Computed values

According to HSE06 (relaxed in HSE06) + transition-state theory with r2SCAN prefactors, interstitial H in amorphous InGaZnO4 (cooled at 270 K/ps) (168-atom sample no. 5) (remark: a learned potential made the glass; the activation energy is too high, to judge by measurements) has a log10 of the defect's diffusivity in cm²/s (charge +1, at 100 °C) of -14.9, a log10 of the defect's diffusivity in cm²/s (charge +1, at 200 °C) of -12.0, a log10 of the defect's diffusivity in cm²/s (charge +1, at 300 °C) of -10.2 and a log10 of the defect's diffusivity in cm²/s (charge +1, at 400 °C) of -8.9.